When silicon carbide (SiC) [P3m1] ((0001) plane strained biaxially by -1.5%) is calculated with DFT (PBE), the energy relative to the unstrained cell is 8.723 meV/atom and the mean in-plane stress, positive in tension is -8.599 GPa. We ran SevenNet-l3i5+D3(BJ) (machine-learned potential) on cubic boron phosphide (+1% strain applied along the [111] axis) and found that its energy relative to the unstrained cell is 0.666 meV/atom and its uniaxial stress, positive in tension is 1.874 GPa. We ran EAM (force field) on purple plague (AuAl₂) ((110) plane strained biaxially by +1.6%) and found that its energy relative to the unstrained cell is -12.67 meV/atom and its mean in-plane stress, positive in tension is -4.978 GPa.